First-principles data

Compound, System, Theory, Remark, Si 2p XPS chemical shift from the mean binding energy inside the defect-free silicon [eV]
SiO2 on (110) silicon, Si atom (bonded to 3 Si at 2.33 to 2.38 Å; 2.1 Å from the defect's centre; 3.0 Å into the Si from the interface) at a Si vacancy (charge -2; 2.9 Å into the Si from the interface) in a stack, HSE06 ΔSCF, atoms' shifts narrowly missed their lab check; one small model of the interface; the frozen core made Si's shifts 12% too large in test molecules, -1.40